According to r2SCAN+rVV10, the removal of one surface atom as GeO(g) on Ge(100)-(2×1), with one Cl on each dimer atom, after adsorbing 18.8 O per nm² (1.28 nm² cell) (remark: not checked against measurements; a rebuilt layer, which a real surface needn't reach; an upper bound) has a removal energy (at the easiest site found, with any ligands taken from the surface) of 2.52 eV.